We ran ωB97M-V//r2SCAN+rVV10 on ethanol adsorbed on SiOCH, modeled as methylated amorphous SiO₂ with 2.8 Si-CH₃ and 1.4 OH per nm² (simulation cell cross-section 1.45 nm²) (remark: not checked against measurements; one patch of a glass that a learned potential made; the slab may have a lower form) and found that its molecular ΔE_ads (negative for binding) is -0.77 eV.